1. LuScHfO5 (Cmc21), nitrogen incorporated on the oxygen sublattice (site 2 of 5), substituted fraction x = 1/20: PBEsol ΔE_sub 5.56 eV
2. Rb3LuF6 (C2/m), oxygen incorporated on the fluorine sublattice (3-fold site), substituted fraction x = 1/18: HSE06 ΔE_sub 4.12 eV
3. ScCo2ZnGe2 (P-3m1), nickel incorporated on the cobalt sublattice, substituted fraction x = 1/12: SevenNet-l3i5 (machine-learned potential) ΔE_sub -0.18 eV
4. EuH2C2O6 (Amm2), B substituting for C (site 1 of 3), 1 in 8: GAM (remark: doubtful: it includes the strain energy of another functional's geometry) ΔE_sub -2.53 eV
5. Nb3Ru5B2 (P4/mbm), phosphorus incorporated on the boron sublattice, substituted fraction x = 1/8: PBEsol (remark: doubtful) ΔE_sub 0.56 eV
6. BaGaGe (P63/mmc), lanthanum incorporated on the barium sublattice (site 2 of 2), substituted fraction x = 1/12: HSE06 ΔE_sub -0.61 eV
7. Ag2Mo2O7 (P-1), manganese incorporated on the silver sublattice (5-fold site), substituted fraction x = 1/8: r2SCAN ΔE_sub -2.24 eV
8. Al2CS (P-4m2), phosphorus incorporated on the carbon sublattice, substituted fraction x = 1/8: r2SCAN (remark: doubtful) ΔE_sub -0.52 eV